compound	case	method	magnetization M [Bohr magnetons per atom]
AlRhFeHf	(110) slab, roughly 9 Å in thickness, outermost Al sites occupied by Ga	DFT-r2SCAN	0.24